DFT results

With HSE06, we obtain for Co3NP in Cmcm a volume of 9 Å3/atom. With PBEsol+D3(BJ), we obtain for In5AlP5Sb in P3m1 (remark: doubtful: it includes the strain energy of another functional's geometry) a formation energy per atom of -0.1 eV per atom. Calculations on In3GaTe4 in Pmmm with r2SCAN yield a maximum first-shell bond length around tellurium of 3.103 Å. With PBEsol, we obtain for intermetallic Hf2V3Os in R-3m a calculated band gap E_g of 0.0 eV. Calculations on intermetallic CaTl2Bi2 in P63/mmc with MACE-MPA-0 (machine-learned potential) yield a c44 of 4.28 GPa, a Poisson's ratio (Voigt–Reuss–Hill average) of 0.364, a polycrystalline longitudinal sound velocity of 1.937 km s⁻¹, a speed of sound (shear waves, polycrystal) of 0.897 km s⁻¹ and a Debye temperature Θ_D from the average sound velocity of 89.54 K. With SCAN, we obtain for hydrogen chloride in Pnma (at 1.5 GPa) a hole effective mass (harmonic mean over directions) of 1.441 m0. With PBEsol, we obtain for PbHg2SSe2 in Cmc21 (remark: doubtful) an electron effective mass m* of 0.85 m0. Calculations on La4HF3Cl8 in Imm2 with HSE12 yield a calculated minimum vertical band gap of 5.949 eV.